DFT results

The Al_Hf–Si_Hf complex in monoclinic hafnium dioxide in P21/c (charge 0, spin 1/2, about C1 symmetry, nucleus: Hf with 7 O at 2.05 to 2.20 Å, 2.2 Å from the atom with the most spin) was studied in HSE06 (remark: a lower, rearranged state exists), where its net spin within the atom's Voronoi cell equals -0.011 electrons, its integrated p spin density inside the atomic PAW sphere equals -0.001 electrons and its d-projected spin magnetization within the atom's PAW sphere equals -0.010 electrons.